{"formula": "Hf4CN(010) surface", "sg": "#65", "case": "slab thickness = 15.1 Å", "xc": "DFT (PBE)", "work function [eV]": 3.36}
{"formula": "WGe2", "sg": "I4/mmm", "case": "(001) surface, 8.3 Å film", "xc": "rVV10", "density of states within about 0.2 eV of the Fermi level [states/eV per atom]": 0.651}
{"formula": "yttrium tantalate(010) surface", "sg": "#13", "case": "slab thickness = 10.7 Å", "xc": "DFT (LDA)", "electron affinity [eV]": 3.73}
{"formula": "CdAs", "case": "(010) surface slab, thickness ≈ 8 Å", "xc": "DFT (PBEsol)", "lattice constant a [Å]": 5.951, "lattice constant b [Å]": 8.003, "mean distance to the nearest neighbour [Å]": 2.551, "height between the outermost atoms [Å]": 5.486}